According to ωB97X-D3(BJ), the gas-phase abstraction MoH2Cp2 + F → MoHCp2 + HF has a Hirshfeld charge on the Mo in the first product of 0.36 e, a F-H distance (new bond in the second product) of 0.93 Å, a F-H Mayer bond order (new bond in the second product) of 0.97 and a Hirshfeld charge on the F in the second product of -0.22 e.